Simulation summary

Calculations on tetragonal AsLi$_{2}$Mg$_{2}$P (P$\bar{4}$m2) with MACE-MPA-0 (machine-learned potential) yield a mixing energy relative to LiMgP and LiMgAs in the F$\bar{4}$3m structure of 10.42 meV per atom.